CHGNet 0.3.0 (machine-learned potential) run on rhombohedral NiGaPb2O6 (space group R3) finished: shear modulus (Hill average) = 31.41 GPa, Young's modulus (Hill average) = 84.20 GPa, elastic constant C11 = 158.6 GPa, elastic constant C12 = 97.64 GPa, elastic constant C13 = 56.10 GPa, elastic constant C33 = 98.65 GPa
SevenNet-0 (machine-learned potential) run on cubic Li3BiO4 (space group I-43m), constrained to the Li3NbO4 lattice finished: shear modulus (Hill average) = 42.54 GPa, Young's modulus (Hill average) = 112.9 GPa, elastic constant C11 = 149.8 GPa, elastic constant C12 = 87.93 GPa, elastic constant C44 = 52.68 GPa, Poisson's ratio (Hill average) = 0.327
EAM (force field) run on cubic Cu3Mg (space group Pm-3m) finished: shear modulus (Hill average) = 23.39 GPa, Young's modulus (Hill average) = 65.04 GPa, elastic constant C11 = 110.3 GPa, elastic constant C12 = 93.28 GPa, elastic constant C44 = 44.70 GPa, Poisson's ratio (Hill average) = 0.391
PET-OMat-S (machine-learned potential) run on tetragonal NiPd2Co (space group I4/mmm) finished: shear modulus (Hill average) = 77.34 GPa, Young's modulus (Hill average) = 199.6 GPa, elastic constant C11 = 228.4 GPa, elastic constant C12 = 120.3 GPa, elastic constant C13 = 129.2 GPa, elastic constant C33 = 215.2 GPa
GFN1-xTB (tight binding) run on trigonal B4NP2As (space group P3m1) finished: shear modulus (Hill average) = 114.0 GPa, Young's modulus (Hill average) = 284.9 GPa, elastic constant C11 = 334.1 GPa, elastic constant C12 = 138.8 GPa, elastic constant C13 = 70.44 GPa, elastic constant C33 = 483.8 GPa
PET-MAD-S 1.6 (machine-learned potential) run on tetragonal CsKIn2Pb2 (space group P4mm) finished: shear modulus (Hill average) = 7.56 GPa, Young's modulus (Hill average) = 19.72 GPa, elastic constant C11 = 37.84 GPa, elastic constant C12 = 11.64 GPa, elastic constant C13 = 9.68 GPa, elastic constant C33 = 20.38 GPa
PET-OMat-S (machine-learned potential) run on monoclinic Nb5Pt (space group C2/m) finished: shear modulus (Hill average) = 55.62 GPa, Young's modulus (Hill average) = 151.8 GPa, Poisson's ratio (Hill average) = 0.365, longitudinal speed of sound in a polycrystal = 5.047 km/s, transverse speed of sound in a polycrystal = 2.330 km/s, elastic Debye temperature = 299.2 K
r²SCAN+D3(BJ) run on trigonal InSbSe2Te (space group P3m1) finished: shear modulus (Hill average) = 16.51 GPa, Young's modulus (Hill average) = 42.79 GPa, elastic constant C11 = 79.78 GPa, elastic constant C12 = 31.38 GPa, elastic constant C13 = 17.21 GPa